DFT results

crystal & theory & remark & adsorption energy relative to the free atom (negative = bound) [eV] \\
\hline
lone Cl ad-atom on Ni(100) & RPBE & not checked against measurements & -3.349 \\
single Mo adatom on Cu(111) with Cr in a quarter of its top layer & RPBE & the same calculation in r2SCAN+rVV10 missed its lab check on metal adatoms; functionals disagree on its spin; the added element's arrangement is assumed & -3.301 \\
one adsorbed Ag atom on the bare (110) surface of InP & rev-vdW-DF2 & the same calculation in r2SCAN+rVV10 missed its lab check on metal adatoms & -1.701 \\
adsorbed Ru monomer on ML 1T-PtSe$_{2}$ & PBEsol & the same calculation in r2SCAN+rVV10 missed its lab check on metal adatoms & -3.969 \\